When the breakup of surface-bound CH3OH into surface-bound CH2OH and H fragments on (021)-oriented, Si-terminated C49 TiSi2 (crystal axes chosen so that a < c < b) is calculated with rev-vdW-DF2 (remark: not checked against measurements), the ΔE_r (each adsorbed species calculated separately) is -0.61 eV. We ran rev-vdW-DF2 on the reaction MoH2(EtCp)2(g) + 28 N2O(g) → Mo(s) + 14 CO2(g) + 10 H2(g) + 28 N2(g) (remark: this method missed its lab check, putting depositions too far uphill) and found that its ΔE_rxn (electronic) is -61.86 eV, its Gibbs free energy of reaction at 200 °C and 1 bar partial pressure of each gas is -80.09 eV, its Gibbs free energy of reaction at 300 °C and 1 bar partial pressure of each gas is -83.29 eV and its Gibbs free energy of reaction at 400 °C and 1 bar partial pressure of each gas is -86.56 eV. We ran r2SCAN-D4/SMD//B3LYP-D4 with no outer waters on the aqueous equilibrium [Ru(NH2OH)(H2O)5]²⁺ + NH2OH ⇌ [Ru(NH2OH)2(H2O)4]²⁺ + H2O (ligand, in any protonation state: hydroxylamine) (remark: the same calculation in ωB97M-V/SMD missed its lab check; the method's mean absolute error on like measurements is 8.8 log units) and found that its log K for binding at 25 °C is 10.5. When inward diffusion of N at the Ir(111) surface (the most weakly bound atom of an adsorbed layer of 5.2 N atoms/nm² (3 per cell), with the others left on the surface, from its most stable site up to 2.15 Å deep to that 2.15 to 4.3 Å deep) is calculated with r2SCAN+rVV10 on rescaled rev-vdW-DF2 geometries (remark: not checked against measurements), the overall energy barrier without zero-point correction is 3.16 eV. We ran optB88-vdW//rev-vdW-DF2 on the reaction Al(C2H5)3* → Al(C2H5)2* + C2H5* on Al-terminated θ-CuAl2(001) precovered with 1.1 dmap per nm² (1.83 nm² cell, dmap: 1-dimethylamino-2-propoxide) (remark: the same calculation in rev-vdW-DF2 missed its lab check on clean surfaces' barriers; the saddle has no imaginary mode on a rigid slab; the saddle is mainly another motion than the bond's breaking; the clean surface's cell may differ in width) and found that its change in transition-state energy from the clean surface, with both energies relative to the gas is -0.13 eV. We ran RPBE on a Ga dangling bond back-bonded to three N atoms near the Al2O3/Al0.25Ga0.75N(0001) interface (0.9 Å into the Al0.25Ga0.75N from interface 1, the Ga face, (0001), of Al0.25Ga0.75N against Al2O3, total charge 0, reaction: Ga-H + H2O → Ga-OH + H2) (remark: one path at one site in one model; the products have a lower arrangement; not checked against measurements) and found that its final-state energy minus the summed energies of the separate neutral passivated site and gas-phase H2O molecule is 1.34 eV. We ran r2SCAN+rVV10 on one Re atom on a free-standing pristine WS2 monolayer with the trigonal prismatic 1H structure (remark: this method missed its lab check; a lower state that displaces an atom of the sheet isn't counted) and found that its most favorable site energy measured from bulk rhenium is 6.63 eV. When gaseous ZrF(OH)⁺ (doublet, cation of: fluoro(hydroxo)zirconium) is calculated with ωB97X-D3(BJ), the ZPE is 0.401 eV. We ran DD-r2SCAN on the (O_i–H_i) defect complex in β-Si3N4 (spin magnetic moments of 0 and 1 μB in charge states +1 and 0, respectively) (remark: one charge is never the lowest (negative U)) and found that its (+/0) charge transition level above the VBM is 1.60 eV and its (+/0) charge transition level below the CBM is 5.35 eV. When fluorine incorporated in place of oxygen in an amorphous In-Zn-O network (In-to-Zn ratio of 1 to 1) (mean of the values at the individual sites) is calculated with HISS (remark: a learned potential made the glass; not checked against measurements; the sites that gave a value needn't be typical), the incorporation energy of ½F2 into the O vacancy (initial charge 0, final charge +1, Fermi energy at the CBM, negative if exothermic) is -4.68 eV. When an In atom (neighbours O at 2.02, 2.08, 2.29 and 2.53 Å; nearest metal Zn at 3.23 Å; 2.04 Å from the defect) with the most spin in its sphere at an O vacancy (charge +1; the missing O was bonded to 2 In and 1 Zn; nearest metals In at 2.0 Å, In at 2.1 Å, Zn at 2.1 Å, Ga at 2.9 Å and Zn at 3.4 Å) in amorphous InGaZnO4 generated with a cooling rate of 3 K/ps is calculated with LAK on r2SCAN geometries (remark: not checked against measurements; a learned potential made the glass; the isotropic part lacks core polarization; this form is never the stable one in HSE06), the isotropic ¹¹⁵In HFCC is 3253 MHz, the smallest-magnitude eigenvalue of the In-115 hyperfine matrix is 3184 MHz, the ¹¹⁵In HFCC (intermediate-magnitude principal component) is 3188 MHz and the largest-magnitude principal value of the ¹¹⁵In hyperfine tensor is 3387 MHz. When a vacuum-separated HfO2 (110) slab containing 8 cation layers and constructed from the monoclinic structure (space group P21/c) (surface cell: 2 × 1, adsorbates: none) is calculated with PBEsol on r2SCAN+rVV10 geometries (remark: not checked against measurements), the surface formation energy (mean of both faces) is 1.53 J m⁻², the energy measured from that of the bulk P21/c monoclinic structure is 452.0 meV per cation and the magnitude of the vacuum potential step across the slab is 0.00 eV. When the etch step *RuOF2 + *F → RuOF3(g) (the Ru is an adatom, and takes F from the terrace) on Ru(0001) whose terrace holds 4.0 F atoms per nm² (1.01 nm² slab cell) is calculated with r2SCAN+rVV10 (remark: other bonds change too), the ΔZPE‡ is -0.01 eV. We ran ωB97M-V//ωB97X-D3(BJ) on the gas-phase dissociative electron attachment e⁻ + Se(OH)(OiPr) → Se(OH)⁻ + OiPr (remark: not checked against measurements) and found that its thermochemical threshold at 0 K is 0.75 eV. We ran PBE0-D3(BJ)/SMD//B3LYP-D4 on the aqueous cleavage of the Si-Si bond of Si(SiH3)(OH)F-SiH3 (a cluster model of silicon) by HF (3 further explicit waters, etchant at 1 mol/L, an alternative to the lowest path found, associative path) (remark: this method missed its lab check) and found that its effective activation Gibbs energy at 25 °C (maximum rise above the lowest preceding minimum, reactants included) is 79.4 kJ/mol. We ran CCSD(T)//ωB97X-D3(BJ) on the removal of one fluorine atom from an isolated WFCl3 molecule to leave WCl3 (remark: not checked against measurements) and found that its bond dissociation energy D_0 is 5.00 eV. When a surface O atom (bonded to 2 Al, and to Ti of the adsorbate; 0.1 Å above the adsorbate-free surface's top heavy atom; one of 2 alike) beside reacted TiCl4 (split into Cl3Ti (on Al and O) and Cl (on Al)) on bare amorphous Al2O3 (coverage 0.90 per nm²) is calculated with r2SCAN ΔSCF on r2SCAN+rVV10 geometries (remark: its lab check passed, but had no case like this; one small patch, and a learned potential made the glass; other products may be lower), the O 1s XPS binding energy referred to the vacuum level of the surface before adsorption and calibrated to a single measured peak is 537.18 eV, the XPS chemical shift of O 1s from the substrate component is 0.31 eV, the O 1s XPS shift due to initial-state effects, measured from the substrate's own peak is 0.77 eV and the O 1s core-level shift from the substrate line (final-state part only) is -0.46 eV. We ran ωB97M-V/C-PCM//B3LYP-D4 on NH2O⁻-induced splitting of Ge(SiH3)(OH)2-SiH3 (SiGe model cluster) at its Ge–Si bond under aqueous conditions (with 3 extra explicit water molecules and 1 M etchant, via an associative route) (remark: this method missed its lab check) and found that its Gibbs free energy of the reactant complex relative to the separated reactants at 25 °C is -14.7 kJ/mol, its G(TS1) − G(separated reactants) for Ge–O bond formation with H transfer at 25 °C is 16.4 kJ/mol, its G(first intermediate, adduct) − G(separated reactants) at 25 °C is -1.3 kJ/mol, its Gibbs energy at 25 °C of the second transition state, where the germanium–silicon bond breaks, referenced to infinitely separated reactants is 62.9 kJ/mol, its Gibbs energy of the 2nd intermediate with respect to the infinitely separated reactants at 25 °C (bond ruptured, new group attached to the centre) is 52.1 kJ/mol and its ΔG‡ for H transfer via TS3 measured from the separated reactants at 25 °C is 55.3 kJ/mol. We ran r2SCAN-D4//PBE0-D3(BJ) on the gas-phase reaction Te(NMe2)2 → TeH(NMe2) + MeN=CH2 (remark: not checked against measurements) and found that its H_TS − H_reactants at 298 K, single step is 155.1 kJ/mol. We ran r²SCAN on the (110) surface of NaCl in Fm-3m (15.8 Å slab, with a stepped cut in a cell of 5.60 × 7.92 Å, for the Na atom 0.17 Å below the outermost atom) and found that its partial charge from Bader analysis is 0.89 e and its shortest Na-Cl interatomic distance is 2.672 Å. When the breaking of the Si-N bond of the SiN_x model cluster SiF3-NHSi(OH)3 by the HF/H3O⁺ pair in water (associative mechanism, 3 additional explicit waters, preformed etchant complex at 1 mol/L) is calculated with ωB97M-V/C-PCM//B3LYP-D4 (remark: this method missed its lab check; the change with temperature is unreliable; ωB97M-V's Si-N barriers are far below those from measured etch rates), the log10 of the per-bond transition state theory rate in s⁻¹ at 80 °C with 1 M preformed etchant complex is 4.4. We ran HISS on V_N near the interface of coherently strained Al0.25Ga0.75N on GaN(0001) (d = 6.2 Å from interface 2 into GaN, (000-1) N-face of GaN abutting Al0.25Ga0.75N, NN: 4 Ga) (remark: one site in one model; the same calculation in HSE06 missed its lab check) and found that its U_eff = E(q+1) + E(q−1) − 2E(q) at q = +2 is -0.06 eV, its U_eff = E(q+1) + E(q−1) − 2E(q) at q = +1 is 2.77 eV and its U_eff = E(q+1) + E(q−1) − 2E(q) at q = 0 is 0.06 eV. When gas-phase negative ion formation via e⁻ + MgCl(SH) → Mg(SH)⁻ + Cl is calculated with ωB97M-V//ωB97X-D3(BJ) (remark: not checked against measurements), the thermochemical threshold at 0 K is 3.37 eV. When gaseous W(CO)5(PH3) is calculated with ωB97M-V//PBE0-D3(BJ), the ground-state multiplicity is 1. We ran r2SCAN+rVV10 on atomic F adsorbed on GaAs(100)-(2×2), ending in As-S pairs (coverage 0.78 per nm²) (remark: not checked against measurements; a bond of the surface opens) and found that its adsorption energy E_ads (negative = exothermic) is -3.25 eV and its adsorption energy relative to ½ F2 is -2.38 eV. We ran HSE on an N vacancy near the interface of Si3N4 on the polar faces of GaN (3.9 Å deep in GaN from interface 1, the Ga-polar (0001) face of GaN in contact with Si3N4, 4-fold Ga coordinated) (remark: one site in one model; this method missed its lab check) and found that its (+1/0) charge transition level above the a-Si3N4 VBM is 2.27 eV, its thermodynamic transition level (+1/0), energy below the conduction band minimum of amorphous Si3N4 is 2.18 eV, its E_t − E_v (0/-1), GaN is 3.10 eV, its (0/-1) charge transition level below the CBM of GaN is 0.11 eV, its (0/-1) charge transition level above the a-Si3N4 VBM is 2.55 eV and its thermodynamic transition level (0/-1), energy below the conduction band minimum of amorphous Si3N4 is 1.90 eV. When P on As's site in zinc-blende InAs in F-43m (neutral, 1e20 defects/cm³) is calculated with PBEsol (partly with r2SCAN force constants) + T-matrix and Boltzmann transport (remark: the same calculation in r2SCAN missed its lab check; the host's gap nearly or wholly closes in this functional), the mode-averaged phonon-defect scattering rate at ν = 0.5 THz is 0.013 ns⁻¹, the mode-averaged phonon-defect scattering rate at ν = 1 THz is 0.41 ns⁻¹, the mode-averaged phonon-defect scattering rate at ν = 1.5 THz is 12 ns⁻¹ and the mode-averaged phonon-defect scattering rate at ν = 2 THz is 18 ns⁻¹. When nitrogen adatom on NH-precovered rhodium (111) (4.0 × 10¹⁴ NH per cm²) (slab cell with a surface area of 1.01 nm²) is calculated with r2SCAN+rVV10//rev-vdW-DF2 (remark: the same calculation in rev-vdW-DF2 missed its lab check on clean surfaces; the slab's lower magnetic state isn't used), the energy of formation from NH3(g) and H2(g) is 0.50 eV and the change in adsorbate binding energy from the clean surface (positive = weakened, negative = strengthened) is 0.16 eV. We ran HSE on nitrogen incorporated in place of oxygen in an amorphous In-Zn-O network (In-to-Zn ratio of 1 to 5) (averaged over sites, E_F = CBM, ½N2 and ½O2 references) (remark: a learned potential made the glass; not checked against measurements, and a related check on crystals missed) and found that its defect formation energy E^f[X^q] for q = +1 is 5.25 eV and its defect formation energy E^f[X^q] for q = -1 is 4.06 eV. We ran HSE on the (V_Zn–Al_Zn) defect complex in B4 ZnO (charge +1, spin 1, about Cs symmetry, nucleus: Zn with 4 O at 1.94 to 2.00 Å, 2.0 Å from the atom with the most spin, mean of 2 alike, the higher in isotropic coupling's size of 2 such) (remark: the isotropic part lacks core polarization) and found that its ⁶⁷Zn Fermi contact parameter a is -10.0 MHz and its axial hyperfine parameter b(⁶⁷Zn) (where A∥ = a + 2b) is -1.00 MHz. When the product complex of the gas-phase protolysis IrF6 + HCOOH → Ir(HCOO)F5 + HF (quartet) is calculated with ωB97X-D3(BJ), the H-F bond distance (bond that forms during the reaction) is 0.96 Å and the MBO(H–F) for the bond formed during the reaction is 0.88. We ran r²SCAN on an O atom (bonded to 1 In and 3 Zn; 3.42 Å from the defect) at an O vacancy (charge +2; the missing O was bonded to 1 Ga and 3 Zn; nearest metals Zn at 1.9 Å, Zn at 2.4 Å, Ga at 2.8 Å, Zn at 3.0 Å and Zn at 3.1 Å) in In-Ga-Zn oxide (amorphous, 1:3:6 metal atomic ratio) (remark: not checked against measurements; a learned potential made the glass; without the cell's charged background, about 0.2 eV higher per unit of positive charge; with the core hole its sign may differ) and found that its O 1s binding energy shift in the initial-state approximation, relative to the O mean in the pristine film is -0.03 eV and its O 1s binding energy shift in the initial-state approximation, relative to the same atom without the defect is 0.28 eV.